Calculated properties

compound & system & functional & remark & isotropic ¹³⁹La hyperfine coupling a [MHz] & axial ¹³⁹La hyperfine coupling b (A∥ = a + 2b) [MHz] \\
\hline
hexagonal La$_2$O$_3$ & Y$_{\mathrm{La}}$, charge -1, spin 1/2, about Cs symmetry, nucleus: La with 7 O at 2.37 to 2.86 Å, with the most spin & HSE06 & hardly checked against measurements for such a metal; the defect's images may have set the spin's place; the orbital term is left out, and may be large; the isotropic part lacks core polarization & -9.14 & 4.93 \\